Computed values

| formula | symmetry | system | functional | remark | result |
|---|---|---|---|---|---|
| InSc3O | Pm-3m | - | DFT (r2SCAN) | - | density of states within about 0.2 eV of the Fermi level 0.653 states/eV per atom; Drude plasma energy (mean over directions) 3.440 eV; resistivity times mean free path, ρλ (mean over directions) 14.78 10⁻¹⁶ Ω m² |
| Pt3RhHf2 | P4mm | in the unit cell of Hf2RhAu3 | r²SCAN+rVV10 | - | density of states within about 0.2 eV of the Fermi level 0.883 states/eV per atom |
| AgPt2Sc | I4/mmm | in the unit cell of ScPt2Zn | DFT-PBEsol | - | density of states within about 0.2 eV of the Fermi level 0.312 states/eV per atom; mean Fermi velocity 6.333 10⁵ m/s; Drude plasma energy (mean over directions) 4.907 eV; Drude plasma energy (in the basal plane) 4.590 eV; Drude plasma energy (along c) 5.487 eV; resistivity times mean free path, ρλ (mean over directions) 14.59 10⁻¹⁶ Ω m² |
| AuMgAs | P63mc | - | MS-B86bl | - | density of states within about 0.2 eV of the Fermi level 0.203 states/eV per atom |
| Rh3IrYCa | R3m | [0001]–[1-100] shear strain: +1.2% | DFT-PBEsol | - | density of states within about 0.2 eV of the Fermi level 0.837 states/eV per atom; energy relative to the unstrained cell 0.465 meV/atom; shear stress 0.710 GPa |
| NiWHf2 | P4/mmm | - | LAK | - | density of states within about 0.2 eV of the Fermi level 0.771 states/eV per atom; mean Fermi velocity 4.447 10⁵ m/s |
| TiAlSi | P-62m | - | DFT (LDA) | - | density of states within about 0.2 eV of the Fermi level 0.840 states/eV per atom |
| Ta3V2 | R-3m | in the unit cell of V2Mo3 | GAM | - | density of states within about 0.2 eV of the Fermi level 1.391 states/eV per atom |
| BiAu3S4 | I-42m | - | MS1 | - | density of states within about 0.2 eV of the Fermi level 0.618 states/eV per atom |
| HfTaGe4 | C2/m | - | hybrid DFT (HSE06) | - | density of states within about 0.2 eV of the Fermi level 0.338 states/eV per atom |
| PtPd3 | Cmmm | - | DFT-PBEsol | - | density of states within about 0.2 eV of the Fermi level 2.007 states/eV per atom; mean Fermi velocity 2.724 10⁵ m/s; shear modulus (Hill average) 62.17 GPa; Young's modulus (Hill average) 170.9 GPa; Poisson's ratio (Hill average) 0.375; longitudinal speed of sound in a polycrystal 4.609 km/s |
| Mg4GaSn | P4/mmm | - | rMS-RPBEl | - | density of states within about 0.2 eV of the Fermi level 0.355 states/eV per atom |
| Ga3Pd2Sc3Si | P-62m | in the unit cell of Sc3Pd2Al3Si | DFT (LDA) | doubtful | density of states within about 0.2 eV of the Fermi level 0.381 states/eV per atom |
| PtAsO2F6 | Cmmm | - | rev-vdW-DF2 | - | density of states within about 0.2 eV of the Fermi level 0.546 states/eV per atom; spin polarisation near the Fermi level -75.08 %; largest spin moment on one atom 0.408 μB |
| W2Ta | Fd-3m | in the unit cell of TaV2 | DFT (r2SCAN) | - | density of states within about 0.2 eV of the Fermi level 0.808 states/eV per atom; Drude plasma energy (mean over directions) 4.490 eV; resistivity times mean free path, ρλ (mean over directions) 9.399 10⁻¹⁶ Ω m² |
| LuTe | P4/nmm | - | DFT-PBEsol | - | density of states within about 0.2 eV of the Fermi level 0.508 states/eV per atom; mean Fermi velocity 5.317 10⁵ m/s; Drude plasma energy (mean over directions) 4.049 eV; Drude plasma energy (in the basal plane) 4.544 eV; Drude plasma energy (along c) 2.807 eV; resistivity times mean free path, ρλ (mean over directions) 17.77 10⁻¹⁶ Ω m² |